{"compound": "InGaZnO4 with an amorphous structure", "system": "In atom (bonded to 5 O; 2.84 Å from the defect) at interstitial H (charge +1; as a hydroxyl; nearest metals Zn at 2.5 Å, Zn at 2.5 Å, In at 2.6 Å, In at 2.8 Å and In at 3.1 Å)", "method": "LAK on r²SCAN geometries", "remark": "such values missed their lab check, which had only other elements; a learned potential made the glass; includes a lasting rearrangement of the glass", "quadrupole coupling C_Q of ¹¹⁵In [MHz]": 251}